{"formula": "CuGaAl", "sg": "F-43m", "case": "V(Ga)^{×}, 24 atoms/cell", "xc": "PBE", "DOS near EF (about ±0.4 eV) [states/eV per atom]": 0.308}
{"formula": "hexagonal CuS", "xc": "PBE", "DOS near EF (about ±0.4 eV) [states/eV per atom]": 0.307}
{"formula": "WMoN", "sg": "I41md", "case": "B substituting for N, 25% B", "xc": "r2SCAN+SOC", "DOS near EF (about ±0.4 eV) [states/eV per atom]": 0.467}
{"formula": "Al8C3Si3", "sg": "P1", "xc": "PBEsol", "DOS near EF (about ±0.4 eV) [states/eV per atom]": 0.213}